DFT results

| Crystal | Space group | System | Functional | Remark | ⁶¹Ni anisotropic hyperfine interaction constant b (A∥ = a + 2b) [MHz] |
|---|---|---|---|---|---|
| monoclinic HfO2 | - | Ni_Hf, charge +2, spin 1, about C1 symmetry, nucleus: Ni with 6 O at 1.84 to 2.01 Å, part of the defect, 1.94 Å from the atom with the most spin | r²SCAN on HSE06 geometries | transition-metal guests' couplings missed their lab check; a lower, rearranged state exists; the orbital term is left out, and may be large | 1.15 |
| wurtzite GaN | P6_3mc | Ni_i, charge +2, spin 1, about C3v symmetry, nucleus: Ni with 6 N at 2.08 to 2.33 Å and 6 Ga at 2.29 to 2.63 Å, part of the defect and with the most spin | HSE | transition-metal guests' couplings missed their lab check; the orbital term is left out, and may be large | 3.72 |
| 4H-SiC | - | Ni_Si, 4H polytype, charge +1, spin 1/2, on the hexagonal site of Si, about Cs symmetry, nucleus: Ni with 4 C at 1.92 to 1.94 Å, part of the defect and with the most spin | PBEsol on HSE06 geometries | transition-metal guests' couplings missed their lab check; the orbital term is left out, and may be large | -41.5 |